formula & space group & case & method & result \\
\hline
tetragonal K2PbBr6 & No. 128 & - & PET-MAD-S 1.6 (machine-learned potential) & softest optical mode frequency at q = 0 (negative if unstable) 15.34 cm-1 \\
trigonal SnGeSi2O8 & No. 156 & - & MACE-MPA-0+D3(BJ) (machine-learned potential) & softest optical mode frequency at q = 0 (negative if unstable) -233.4 cm-1 \\
trigonal GaAl2Sb3 & No. 156 & - & LDA & softest optical mode frequency at q = 0 (negative if unstable) 43.53 cm-1 \\
trigonal platinum disulfide & No. 164 & (0001) biaxial strain, ε = -1% & PBE+D3(BJ) & softest optical mode frequency at q = 0 (negative if unstable) 296.2 cm-1 \\
delta′-LiAl3 & Pm-3m & +1.5% uniaxial strain along [111], other dimensions held & LDA & softest optical mode frequency at q = 0 (negative if unstable) 210.7 cm-1 \\
rhombohedral CdHgSe2 & No. 160 & - & PET-OMat-S (machine-learned potential) & softest optical mode frequency at q = 0 (negative if unstable) 26.78 cm-1 \\
monoclinic SnCdGe2N4 & No. 8 & - & MACE-MPA-0+D3(BJ) (machine-learned potential) & softest optical mode frequency at q = 0 (negative if unstable) -74.68 cm-1 \\
α-NaFeO2-type SrHfN2 & No. 166 & - & AM05 & softest optical mode frequency at q = 0 (negative if unstable) 92.90 cm-1 \\
Sr2NiCoO6 & P4/mmm & - & SevenNet-0 (machine-learned potential) & softest optical mode frequency at q = 0 (negative if unstable) -93.46 cm-1 \\
orthorhombic Hg3Sb & No. 47 & - & PBEsol & softest optical mode frequency at q = 0 (negative if unstable) 20.59 cm-1 \\
nickel(II) chloride & - & freestanding sheet, biaxially strained in plane by -1.2% & PBE & softest optical mode frequency at q = 0 (negative if unstable) 165.1 cm-1 \\
trigonal AlCu2InO4 & No. 164 & (0001) biaxial strain, ε = -1.6% & PBEsol & softest optical mode frequency at q = 0 (negative if unstable) 48.62 cm-1 \\
ε-indium monoselenide & - & - & PBE+D3(BJ) & softest optical mode frequency at q = 0 (negative if unstable) 14.88 cm-1 \\
SiGe & Imm2 & - & SevenNet-0 (machine-learned potential) & softest optical mode frequency at q = 0 (negative if unstable) 89.62 cm-1 \\
trigonal HgZnTe2 & No. 156 & - & PET-OMat-S+D3(BJ) (machine-learned potential) & softest optical mode frequency at q = 0 (negative if unstable) 23.09 cm-1 \\
MgZnO2 & Pmma & +2% biaxial strain in the (100) plane & PBE+D3(BJ) & softest optical mode frequency at q = 0 (negative if unstable) 77.17 cm-1; ⟨ε_∞⟩ 3.785 \\